crystal	case	theory	energy difference E(S = 1/2) minus E(S = 3/2) [kJ/mol]	energy difference E(S = 5/2) minus E(S = 3/2) [kJ/mol]
gaseous Co(tmeda)(C4H14NSi2)2 (C4H14NSi2 has SMILES C[SiH](C)[N-][SiH](C)C)	from the solid, SG P21/c, 4 formula units in the primitive cell	r2SCAN on an unrelaxed geometry taken from a crystal	75	366